Computed values

[HSE06 on r2SCAN geometries] amorphous Ga-Zn-O with Ga:Zn = 2:1, O atom (neighbours Ga at 1.87 Å (which has 4 O), Ga at 1.93 Å (3 O), Zn at 2.09 Å (5 O), Zn at 2.16 Å (4 O); 2.83 Å from the defect) at an O vacancy (charge +1; the missing O was bonded to 2 Ga and 1 Zn; nearest metals Ga at 1.9 Å, Zn at 2.2 Å, Ga at 2.7 Å, Ga at 3.1 Å and Ga at 3.3 Å) (remark: not checked against measurements; a learned potential made the glass; this form is never the stable one in HSE06): isotropic ¹⁷O hyperfine constant a_iso = -71.1 MHz, ¹⁷O hyperfine principal value (smallest in magnitude) = -60.9 MHz, intermediate-magnitude principal component of the oxygen-17 hyperfine interaction = -61.4 MHz, ¹⁷O hyperfine tensor eigenvalue of greatest magnitude = -91.0 MHz
[PBEsol on r2SCAN geometries] Ta₄N₅ (I4/m, no. 87), In impurity, Δμi ≤ 0 and vacancy E_f ≥ 0 as the only bounds on the rich limits, no limits from other compounds (remark: not checked against measurements; this route is in doubt): equilibrium interstitial diffusion activation energy Q in the Ta-rich limit, measured from its lowest-energy site = 5.43 eV, equilibrium interstitial diffusion activation energy Q in the N-rich limit, measured from its lowest-energy site = 7.18 eV
[CCSD(T)//ωB97X-D3(BJ)] gas-phase reaction Al(C₂H₅)₂Cl + HCl → Al(C₂H₅)Cl₂ + C₂H₆ (remark: the same calculation in ωB97M-V missed its lab check on activation energies): enthalpic barrier at 298 K from infinitely separated reactants along the singlet reaction path = 5.7 kJ/mol
[DFT-r2SCAN] hexagonal La₂O₃ (P3̄m1, no. 164), complex formed by an aluminum-for-lanthanum substitution and a germanium-for-lanthanum substitution, charge -1, C1 but nearly Cs symmetry, atom: the defect's Al, with 4 O as neighbours: single-atom spring constant k_max along the stiffest direction with all other atoms clamped = 28.8 eV/Å², on-site IFC (intermediate axis, other atoms fixed) = 24.0 eV/Å², lowest eigenvalue of the single-atom Hessian (all other atoms frozen) = 18.4 eV/Å²
[LAK on r2SCAN geometries] amorphous oxide with a metal composition of In:Ga:Zn = 2:1:3, O atom (bonded to 2 In, 1 Ga and 1 Zn; 3.38 Å from the defect) at interstitial H (charge +1; as a hydroxyl; nearest metals Ga at 2.4 Å, Zn at 2.6 Å, Zn at 2.7 Å, In at 2.7 Å and Ga at 3.0 Å) (remark: such values missed their lab check; a learned potential made the glass): C_Q (e²qQ/h) of ¹⁷O = 2.67 MHz
[DD-r2SCAN] sphalerite-type CdTe, molybdenum-for-cadmium substitution, net spin moment: 3 μB for charge +1, 4 μB for charge 0 (remark: such values missed their lab check): vertical emission energy for radiative electron capture at charge state +1 = 0.49 eV, E_abs for electron photoemission to the conduction band from q = 0 (vertical) = 1.11 eV, vertical optical emission energy, defect to valence band, charge 0 before capture = 0.69 eV, vertical optical transition energy for hole ionization at q = +1 = 1.31 eV
[ωB97X-D3(BJ)] the gas-phase oxidative addition Rh(acac)(CO) + HF → RhH(acac)F(CO), acac: acetylacetonate (remark: a species has a lower, rearranged form): q_Hirshfeld(Rh) in the product = 0.47 e
[ωB97M-V//ωB97X-D3(BJ)] gas-phase formation of Hf(SiCl₃)I₃ and HI from HfI₄ and SiHCl₃ by silylation (remark: not checked against measurements): enthalpic barrier at 298 K from infinitely separated reactants along the singlet reaction path = 181.4 kJ/mol
[RPBE on rescaled PBEsol geometries] NiAl (Pm-3m), adsorbed atomic Cl on the (110) surface, unreconstructed, with the step along [1-11], on the vicinal (5 4 -1) surface with terraces 10.5 Å wide, one Cl per 9.9 Å of step, with Cl in the terrace's middle, bonded to 1 Ni of the terrace and 2 Al of the terrace (remark: not checked against measurements): relative energy ΔE with respect to the most favorable terrace site = 0.00 eV
[optB86b-vdW on r2SCAN geometries] PtAl2 (Fm-3m), Na migration by the vacancy mechanism, on Al's site, paired with a vacancy of Al (remark: not checked against measurements; activation energies built on it missed their lab check): migration energy for three-dimensional diffusion = 0.91 eV, highest saddle-point energy for solute jumps, relative to the most stable solute–vacancy pair = 0.91 eV
[DFT-r2SCAN] TaC (Fm-3m), free-standing 0.63 nm thick (110) film, 4 atomic layers (remark: this method missed its lab check on elements' work functions): electron work function = 4.15 eV
[vdW-DF2] OH on the clean W-terminated WC(0001) surface, adsorbed without dissociation, 1.14/nm² (remark: the same calculation in r2SCAN+rVV10 missed its lab check; at best metastable, as a reacted form is lower in r2SCAN+rVV10): adsorbate binding energy Eb (more negative = stronger binding) = -4.32 eV
[transition-state theory on HSE06-D3(BJ)//r2SCAN+rVV10] bixbyite In₂O₃(111) with a bridging hydroxyl coverage of 3.4 OH/nm², reaction O-H* + InMe2(dmp) → O-InMe2* + NMe2Pr (first ligand exchange; dmp = 3-dimethylaminopropyl), A = 1.78 nm² per surface cell (remark: r2SCAN+rVV10 missed its lab check on barriers; a higher saddle may lie on the way): common logarithm of the rate constant in s⁻¹ for the adsorbed reactant to cross the barrier at 100 °C = 1.0, common logarithm of the rate constant in s⁻¹ for the adsorbed reactant to cross the barrier at 200 °C = 3.4, common logarithm of the rate constant in s⁻¹ for the adsorbed reactant to cross the barrier at 300 °C = 5.0, common logarithm of the rate constant in s⁻¹ for the adsorbed reactant to cross the barrier at 400 °C = 6.0
[r2SCAN-D4//ωB97X-D3(BJ)] gas-phase loss of an Cl atom from WCl₅(thf), giving WCl₄(thf), thf: tetrahydrofuran (remark: not checked against measurements): D_0 = 3.03 eV
[rev-vdW-DF2] CH₃OH adsorbed at Rh(111) with 2.5 nm⁻² of pre-adsorbed Me-amd, 1.57 nm² cell, Me-amd: N,N'-dimethylacetamidinate (remark: this method missed its lab check on clean surfaces; the clean surface's cell may differ in width; it binds differently on the clean surface): E_ads − E_ads(clean surface), positive if weaker = -0.08 eV
[PBEsol on r2SCAN geometries] Ti₅Si₃ (P6₃/mcm, no. 193), osmium-for-silicon substitution, Δμi ≤ 0 and vacancy E_f ≥ 0 as the only bounds on the rich limits, no limits from other compounds (remark: not checked against measurements): dissolution energy of Os from bulk Os (Ti-rich) = -0.21 eV, dissolution energy of Os from bulk Os (Si-rich) = 2.03 eV
[r2SCAN + Landauer transport] substitutional Ag on the Al sublattice at the (211) twin boundary of θ-CuAl₂, 1.36 solutes per nm² of boundary (remark: this method missed its lab check on pure metals' clean boundaries; may include another fault beside the boundary; may not be converged): impurity-induced excess boundary resistance (resistance × area) = 0.119 fΩ m², AR = 1.03 fΩ m², average electron reflection coefficient = 49.6 %, area-normalized Landauer conductance = 0.4798 ×10¹⁵ S/m²
[r2SCAN+rVV10] 16-formula-unit cell of α-PbO₂-phase TiO₂ containing 2 In and 1 W in place of Ti atoms, energetically preferred among sampled configurations, mechanically free, P1 structure (remark: not checked against measurements; the α-PbO2-type cell's phonons weren't tested): shortest lattice parameter = 4.580 Å, middle value of the three lattice constants = 4.953 Å, longest lattice parameter = 5.570 Å, volume per f.u. = 31.59 Å3, maximum displacement from an ideal lattice site = 0.25 Å
[r2SCAN on HSE06 geometries] monoclinic HfO2 (P21/c), Tc on Hf's site, charge +2, spin 1/2, about C1 symmetry, nucleus: Tc with 7 O at 1.82 to 2.27 Å, part of the defect and with the most spin: local spin population from Voronoi analysis = 0.791 electrons
[r2SCAN on HSE06 geometries] sinoite (Si₂N₂O), vanadium-for-silicon substitution, charge 0, spin 1/2, about C1 symmetry, nucleus: Si with 1 O at 1.62 Å and 3 N at 1.72 Å, 3.03 Å from the atom with the most spin, mean of 2 alike (remark: the isotropic part lacks core polarization): ²⁹Si a_iso = -33.7 MHz, axial spin-dipolar term b of the ²⁹Si A-tensor (A∥ = a_iso + 2b) = -2.05 MHz
[binary-encounter-Bethe (BEB) theory on G0W0 levels//ωB97X-D3(BJ)] gaseous Hf(vinyl)Cl3, name: trichloro(vinyl)hafnium (remark: not checked against measurements): total electron impact ionisation cross-section at 100 eV = 18.5 Å², total electron impact ionisation cross-section at 200 eV = 14.4 Å², total electron impact ionisation cross-section at 500 eV = 8.28 Å², total electron impact ionisation cross-section at 1000 eV = 4.98 Å²
[PBE0-D3(BJ)/SMD//B3LYP-D4] wet-etch step in which aqueous H₂O₂ breaks the Sn-O bond of the SnO₂ cluster model Sn(OH)₃-OSn(OH)₃ while keeping its own O-O bond, 3 addl. explicit H2O, 1 M etchant, alt. path (not lowest found), ligand association at the metal first (remark: this method missed its lab check; rough, as a constrained structure stands in for a saddle; the metal has fewer neighbors than in many solids, so may react far more easily than its film; the metal may hold too few waters; ωB97M-V's barriers on metals are below measured ones; forms with a further bridge, which can be much lower, were left out): Gibbs free energy of activation ΔG‡ at 25 °C for the greatest climb from the reactants or any previously reached minimum = 44.4 kJ/mol
[rev-vdW-DF2] the reaction Ti(N(CH3)2)2Cl2* → Ti(N(CH3)2)2Cl* + Cl* on Al-terminated γ-TiAl(110) precovered with 6.6 H per nm², 1.37 nm² cell (remark: counts from the reactant's rearranged layer): TS Ti···Cl distance (bond cleavage) = 3.52 Å, imaginary frequency of the transition state (magnitude, rigid slab) = 93 cm-1, q_ads(TS), net Bader charge = -1.88 e, change in forward activation energy on including zero-point energy = -0.04 eV
[DFT (LDA)] Mg-alloyed SrZrO₃ perovskite with 1 Mg on the Sr sublattice per 8 formula units, no residual stress, S.G. Pm, a ≤ b ≤ c in the pseudocubic frame (remark: the same calculation in r2SCAN+rVV10 missed its lab check): soft-mode frequency along the a axis = 99 cm-1, ω_soft (E ∥ b) = 217 cm-1, soft-mode frequency ωs in the c direction = 229 cm-1, soft-mode fraction of the ionic dielectric tensor component ε_ion,aa = 0.12, soft-mode fraction of the ionic dielectric constant along b = 0.28, soft-mode fraction of the ionic dielectric constant along c = 0.12